crystal & symmetry & method & result \\
\hline
InNF & C2/m & r²SCAN+rVV10 shifted to the HSE06 gap & n_∞ 2.02; high-frequency dielectric constant ε_∞ 4.07; refractive index at 589 nm 2.19; birefringence Δn at long wavelengths 0.354; double refraction for 589 nm light 0.488; photon energy hν at the 1 per micron onset of direct absorption 3.27 eV \\
tetragonal Co₂TmSi₂ & #139 & r²SCAN & avg. Bader vol. (Tm) 14.1 Å³; avg. Bader vol. (Co) 13.6 Å³; avg. Bader vol. (Si) 14.5 Å³ \\
monoclinic Ce₂LaK₃Se₆ & #12 & r²SCAN+rVV10 & volume 31 Å³ per atom \\
cubic Ru₆Ta₂B & #225 & r²SCAN & volume-normalized absorption cross section of a small nanosphere in water (400–700 nm) 6.0 μm²/μm³; volume-normalized absorption cross section of a small nanosphere in water (700–1350 nm) 4.7 μm²/μm³ \\
monoclinic LaSb₃Te₆ & #11 & r²SCAN+rVV10 & shear modulus μ 13.2 GPa; modulus of elasticity in tension 34.3 GPa; negative ratio of transverse to axial strain 0.30; theoretical density 6.13 g/cm³; bulk modulus 28.1 GPa; elastic anisotropy (universal index) 1.6 \\
orthorhombic VIn₂NaCl₆ & #58 & r²SCAN+U+rVV10 & calculated bandgap energy 1.4 eV \\
SrCaPd4In2 & P-6m2 & r²SCAN & ω_p 5.64 eV; √⟨v_F²⟩ 8.15 ×10⁵ m/s; resistivity–mean free path product (ρλ) 13.2 ×10⁻¹⁶ Ω m²; minimum unscreened plasma frequency 3.85 eV; Drude plasma energy (maximum over directions) 6.35 eV; electrical resistivity times electron mean free path (ρ·λ) for transport along the best axis 10.6 ×10⁻¹⁶ Ω m² \\
SrSeO4 & I41/amd & r²SCAN & ratio of bulk modulus to shear modulus 3.15; speed of longitudinal sound waves 4.77 km s⁻¹; shear wave velocity 2.25 km s⁻¹; Debye sound velocity v_D 2.53 km s⁻¹; Debye temperature 302 K; κ_L,min 0.83 W/(m·K) \\
monoclinic Ga₂HgPbI₈ & #12 & r²SCAN+rVV10 & EFG V_zz (Pb) 10.5 ×10²¹ V/m²; (V_xx − V_yy)/V_zz at the Pb site 0.09; EFG V_zz (Ga) -2.20 ×10²¹ V/m²; (V_xx − V_yy)/V_zz at the Ga site 0.98; Ga quadrupolar coupling magnitude 9.08 MHz; position of the highest-frequency peak in the gallium NQR spectrum 5.22 MHz \\
Cs4RbNaBi2 & P-6m2 & r²SCAN+rVV10 & formation energy from the elements -0.5 eV per atom \\
rhombohedral TbTlS₂ & #166 & r²SCAN+rVV10 & Bader partial charge averaged over Tl sites 0.62 e; Bader partial charge averaged over Tb sites 1.94 e; Bader partial charge averaged over S sites -1.28 e \\
Y3Ti4O12 & Pnma & r²SCAN+U shifted to the HSE06 gap & n_a(589 nm) 1.87; RI at 589 nm (along b) 2.28; refractive index for 589 nm light polarised parallel to the c-axis 2.37 \\
monoclinic ThLi₂Cs₂Te₄ & #12 & r²SCAN+rVV10 shifted to the HSE06 gap & calculated excess of the optical onset over the energy gap 0.30 eV; photon energy hν at the 10 per micron onset of direct absorption 3.10 eV; absorption coefficient at 589 nm from direct transitions 0.11 per μm; theoretical maximum power conversion efficiency of a 0.5 μm thick solar cell from direct absorption 14.8 % \\
orthorhombic VC₁₀N₂H₈F₃ & #23 & r²SCAN+rVV10 & avg. Bader vol. (N) 13.2 Å³; avg. Bader vol. (H) 5.7 Å³; avg. Bader vol. (V) 7.8 Å³; avg. Bader vol. (C) 10.6 Å³; avg. Bader vol. (F) 15.4 Å³ \\
trigonal BaEuO₂H₂Cl₂ & #156 & r²SCAN & net spin moment 0.9 μB/atom \\
hexagonal Mo₂WTe₆ & #187 & r²SCAN+rVV10 & theoretical density 7.93 g/cm³ \\